Tm-doped monoclinic ZrO2 (P21/c) with Tm on 6.25% of cation sites and charge-compensating vacancies on 1.56% of O sites, no applied stress, one SQS realization with cell contents Zr30Tm2O63 / GGA-PBEsol (remark: not checked against measurements) / ΔE vs. Pca2_1: -44.9 meV per formula unit